DFT results

Formula, System, Theory, Result
gaseous SiMe3I, -, PBE0-D3(BJ), interatomic distance between the central silicon atom and the carbon atom of the ligand 1.863 Å; interatomic distance between the central silicon atom and the iodine atom of the ligand 2.475 Å; q_IAO of the central Si 1.06 e; Bader charge of the central Si atom 2.72 e
second transition state in the aqueous cleavage of the Si-C bond of Si(OH)3-CH(SiH3)2 (a cluster model of SiC or SiCO) by HF, "3 further explicit waters, etchant at 1 mol/L, associative path; at this point: Si-C breaks and 2 H transfers", B3LYP-D4/C-PCM, distance between the central Si and the leaving C 2.854 Å; magnitude of the imaginary vibrational frequency 198 cm⁻¹